According to r2SCAN+rVV10, CoTe2 (space group P-3m1) has an imaginary part of the dielectric constant due to interband transitions at 0.5 eV of 21, an imaginary part of the dielectric constant due to interband transitions at 0.75 eV of 25, an imaginary part of the dielectric constant due to interband transitions at 1 eV of 28, an imaginary part of the dielectric constant due to interband transitions at 1.25 eV of 24, an imaginary part of the dielectric constant due to interband transitions at 1.5 eV of 16 and an imaginary part of the dielectric constant due to interband transitions at 2 eV of 21.
According to r²SCAN, YCo3Sn2 (space group P6/mmm) has an imaginary part of the dielectric constant due to interband transitions at 0.5 eV of 58, an imaginary part of the dielectric constant due to interband transitions at 0.75 eV of 45, an imaginary part of the dielectric constant due to interband transitions at 1 eV of 37, an imaginary part of the dielectric constant due to interband transitions at 1.25 eV of 26, an imaginary part of the dielectric constant due to interband transitions at 1.5 eV of 19 and an imaginary part of the dielectric constant due to interband transitions at 2 eV of 18.
According to r²SCAN, tetragonal erbium titanium germanide (ErTiGe) (space group P4/nmm) has an imaginary part of the dielectric constant due to interband transitions at 3 eV of 12 and an imaginary part of the dielectric constant due to interband transitions at 5 eV of 7.9.
According to r²SCAN, tetragonal calcium iridium germanide (CaIr4Ge2) (space group P4_2/mnm) has an imaginary part of the dielectric constant due to interband transitions at 3 eV of 18 and an imaginary part of the dielectric constant due to interband transitions at 5 eV of 7.5.
According to r²SCAN, tetragonal magnesium rhodium palladium carbide (MgRh2PdC) (space group P4/mmm) has an imaginary part of the dielectric constant due to interband transitions at 3 eV of 12 and an imaginary part of the dielectric constant due to interband transitions at 5 eV of 5.4.
At the r²SCAN level, orthorhombic La2Pd9In intermetallic (space group Cmmm) shows an imaginary part of the dielectric constant due to interband transitions at 0.5 eV of 43, an imaginary part of the dielectric constant due to interband transitions at 0.75 eV of 35, an imaginary part of the dielectric constant due to interband transitions at 1 eV of 38, an imaginary part of the dielectric constant due to interband transitions at 1.25 eV of 35, an imaginary part of the dielectric constant due to interband transitions at 1.5 eV of 29 and an imaginary part of the dielectric constant due to interband transitions at 2 eV of 22.
According to r²SCAN, tetragonal LaPd12Bi3 intermetallic (space group P4/mmm) has an imaginary part of the dielectric constant due to interband transitions at 3 eV of 13 and an imaginary part of the dielectric constant due to interband transitions at 5 eV of 8.0.
At the r2SCAN+rVV10 level, Th2Ga2Te (space group R-3m) shows an imaginary part of the dielectric constant due to interband transitions at 3 eV of 11 and an imaginary part of the dielectric constant due to interband transitions at 5 eV of 11.
According to r²SCAN, Y2Zn3Ge (space group Pmm2) has an imaginary part of the dielectric constant due to interband transitions at 0.5 eV of 61, an imaginary part of the dielectric constant due to interband transitions at 0.75 eV of 37, an imaginary part of the dielectric constant due to interband transitions at 1 eV of 21, an imaginary part of the dielectric constant due to interband transitions at 1.25 eV of 20, an imaginary part of the dielectric constant due to interband transitions at 1.5 eV of 17 and an imaginary part of the dielectric constant due to interband transitions at 2 eV of 11.
At the r²SCAN level, tetragonal Rh2AgZn3 intermetallic (space group P4/mmm) shows an imaginary part of the dielectric constant due to interband transitions at 0.5 eV of 30, an imaginary part of the dielectric constant due to interband transitions at 0.75 eV of 27, an imaginary part of the dielectric constant due to interband transitions at 1 eV of 27, an imaginary part of the dielectric constant due to interband transitions at 1.25 eV of 25, an imaginary part of the dielectric constant due to interband transitions at 1.5 eV of 21 and an imaginary part of the dielectric constant due to interband transitions at 2 eV of 20.
According to r²SCAN, orthorhombic calcium palladium arsenide (Ca2Pd3As5) (space group Ibam) has an imaginary part of the dielectric constant due to interband transitions at 3 eV of 12 and an imaginary part of the dielectric constant due to interband transitions at 5 eV of 7.6.
According to r²SCAN, orthorhombic Ta5Ru6Al intermetallic (space group Immm) has an imaginary part of the dielectric constant due to interband transitions at 0.5 eV of 54, an imaginary part of the dielectric constant due to interband transitions at 0.75 eV of 34, an imaginary part of the dielectric constant due to interband transitions at 1 eV of 38, an imaginary part of the dielectric constant due to interband transitions at 1.25 eV of 31, an imaginary part of the dielectric constant due to interband transitions at 1.5 eV of 26 and an imaginary part of the dielectric constant due to interband transitions at 2 eV of 30.
According to r²SCAN, orthorhombic HfRhIrCu intermetallic (space group Pmmm) has an imaginary part of the dielectric constant due to interband transitions at 3 eV of 25 and an imaginary part of the dielectric constant due to interband transitions at 5 eV of 12.
According to r²SCAN, orthorhombic Y6Ni2Zn intermetallic (space group Immm) has an imaginary part of the dielectric constant due to interband transitions at 3 eV of 11 and an imaginary part of the dielectric constant due to interband transitions at 5 eV of 4.8.
At the r²SCAN level, monoclinic calcium tungsten nitride (Ca2W2N5) (space group C2/m) shows an imaginary part of the dielectric constant due to interband transitions at 0.5 eV of 0.00, an imaginary part of the dielectric constant due to interband transitions at 0.75 eV of 0.02, an imaginary part of the dielectric constant due to interband transitions at 1 eV of 0.61, an imaginary part of the dielectric constant due to interband transitions at 1.25 eV of 2.5, an imaginary part of the dielectric constant due to interband transitions at 1.5 eV of 2.9 and an imaginary part of the dielectric constant due to interband transitions at 2 eV of 4.3.
At the r²SCAN level, hexagonal tantalum gold gallium carbide (Ta4AuGaC2) (space group P-6m2) shows an imaginary part of the dielectric constant due to interband transitions at 0.5 eV of 32, an imaginary part of the dielectric constant due to interband transitions at 0.75 eV of 41, an imaginary part of the dielectric constant due to interband transitions at 1 eV of 44, an imaginary part of the dielectric constant due to interband transitions at 1.25 eV of 35, an imaginary part of the dielectric constant due to interband transitions at 1.5 eV of 28 and an imaginary part of the dielectric constant due to interband transitions at 2 eV of 21.
At the r²SCAN level, monoclinic W2Mo5 intermetallic (space group C2/m) shows an imaginary part of the dielectric constant due to interband transitions at 0.5 eV of 24, an imaginary part of the dielectric constant due to interband transitions at 0.75 eV of 22, an imaginary part of the dielectric constant due to interband transitions at 1 eV of 21, an imaginary part of the dielectric constant due to interband transitions at 1.25 eV of 19, an imaginary part of the dielectric constant due to interband transitions at 1.5 eV of 20 and an imaginary part of the dielectric constant due to interband transitions at 2 eV of 30.
According to r²SCAN, Ca2LaAl9 (space group R-3m) has an imaginary part of the dielectric constant due to interband transitions at 3 eV of 17 and an imaginary part of the dielectric constant due to interband transitions at 5 eV of 4.7.
At the r2SCAN+rVV10 level, monoclinic tantalum palladium selenide (TaPd2Se3) (space group P2_1/m) shows an imaginary part of the dielectric constant due to interband transitions at 3 eV of 11 and an imaginary part of the dielectric constant due to interband transitions at 5 eV of 6.5.
At the r²SCAN level, rhombohedral TaV3Ru4 intermetallic (space group R-3m) shows an imaginary part of the dielectric constant due to interband transitions at 3 eV of 30 and an imaginary part of the dielectric constant due to interband transitions at 5 eV of 14.
According to r²SCAN, tetragonal In (indium) (space group I4_1/acd) has an imaginary part of the dielectric constant due to interband transitions at 0.5 eV of 197, an imaginary part of the dielectric constant due to interband transitions at 0.75 eV of 104, an imaginary part of the dielectric constant due to interband transitions at 1 eV of 67, an imaginary part of the dielectric constant due to interband transitions at 1.25 eV of 43, an imaginary part of the dielectric constant due to interband transitions at 1.5 eV of 29 and an imaginary part of the dielectric constant due to interband transitions at 2 eV of 14.
According to r²SCAN, Y2TaRh4Ge3 (space group P-4m2) has an imaginary part of the dielectric constant due to interband transitions at 3 eV of 14 and an imaginary part of the dielectric constant due to interband transitions at 5 eV of 9.7.
According to r2SCAN+rVV10, trigonal cesium silver cadmium bromide (Cs3Ag2CdBr9) (space group P-3m1) has an imaginary part of the dielectric constant due to interband transitions at 0.5 eV of 21, an imaginary part of the dielectric constant due to interband transitions at 0.75 eV of 7.2, an imaginary part of the dielectric constant due to interband transitions at 1 eV of 6.3, an imaginary part of the dielectric constant due to interband transitions at 1.25 eV of 2.4, an imaginary part of the dielectric constant due to interband transitions at 1.5 eV of 1.2 and an imaginary part of the dielectric constant due to interband transitions at 2 eV of 1.2.
According to r2SCAN+rVV10, orthorhombic strontium zirconium selenide (SrZr2Se4) (space group Cmcm) has an imaginary part of the dielectric constant due to interband transitions at 0.5 eV of 26, an imaginary part of the dielectric constant due to interband transitions at 0.75 eV of 10, an imaginary part of the dielectric constant due to interband transitions at 1 eV of 5.0, an imaginary part of the dielectric constant due to interband transitions at 1.25 eV of 4.7, an imaginary part of the dielectric constant due to interband transitions at 1.5 eV of 4.5 and an imaginary part of the dielectric constant due to interband transitions at 2 eV of 6.4.